| formula | symmetry | theory | plasma frequency [eV] | rms Fermi velocity [×10⁵ m/s] | resistivity times mean free path [×10⁻¹⁶ Ω m²] | lowest plasma frequency [eV] | highest plasma frequency [eV] | resistivity times mean free path along best axis [×10⁻¹⁶ Ω m²] |
|---|---|---|---|---|---|---|---|---|
| ZnNi5B2 | Immm | r2SCAN | 4.19 | 4.36 | 13.6 | 3.30 | 4.76 | 10.5 |